Computed values

| compound | space group | functional | result |
|---|---|---|---|
| Be | #191 | r²SCAN | net magnetic moment 0.00 μB/atom |
| InCl (indium chloride) | #225 | r²SCAN | hole mass in the heaviest direction 0.36 mₑ; holes' distance to the next band at their edge 3.00 eV; electrons' least distance to the next band, among the states near their edge 2.34 eV; holes' least distance to the next band, among the states near their edge 2.98 eV; limited density-of-states mass of the electrons in r2SCAN 0.80 mₑ |